Computed values

Crystal	System	Method	Remark	Result
free-standing (011) slab of polar orthorhombic (Pca21) Hf0.5Zr0.5O2 with 8 cation layers	c-axis polarization, alternating hafnium and zirconium planes, uptake of 3 H2O per face, negative face gaining 1 H⁺ from the positive face, both per 37 Å² cell	PBEsol on r2SCAN+rVV10 geometries	not checked against measurements	γ_surf (mean of both faces, relative to the crystal and free H2O at 0 K) -0.19 J/m²; energy with respect to the bulk monoclinic (P21/c) phase and isolated H2O at 0 K -0.1 meV per cation; bulk energy of the parent phase with respect to monoclinic P21/c bulk 55.2 meV per cation
slab model of the monoclinic HfO2 (010) surface (P21/c, free-standing, 6 cation layers)	2 O replaced by NH on each surface per 26 Å² cell	HSE06 on r2SCAN+rVV10 geometries	not checked against measurements	γ_surf (mean of both faces, relative to the crystal and free NH3 and H2O at 0 K) 2.62 J/m²; ΔE vs. bulk m-phase (P21/c) and free NH3 and H2O at 0 K 717.8 meV per cation; E_sub per O replaced by NH (referenced to the clean slab, NH3 consumed, H2O formed, negative if favored) 0.977 eV
slab model of the monoclinic ZrO2 (110) surface (P21/c, free-standing, 3 cation layers)	zero adsorbate coverage	LDA on r2SCAN+rVV10 geometries	not checked against measurements	γ_surf (mean of both faces) 1.94 J/m²; E_rel (reference: bulk monoclinic P21/c) 1557.3 meV per cation; size of the vacuum-level shift from one face to the other 0.10 eV